Simulation summary

According to r2SCAN+rVV10, the reaction BCl3(g) + H* → BCl2* + HCl(g) (exchange with a surface group; the two bonds swap partners) at a surface Si atom at a step's edge on H-covered Si(001)-2×1 with unrebonded SB steps (4.73 nm² cell) has a ΔE_ZPE of the intrinsic activation barrier (adsorbed state → TS) of -0.08 eV, a ΔZPE of the transition state relative to the separated reactants of -0.06 eV, a zero-point correction to E_ads before reaction of 0.01 eV and a zero-point correction to ΔE_rxn, from the separated reactants to the separated products of -0.04 eV.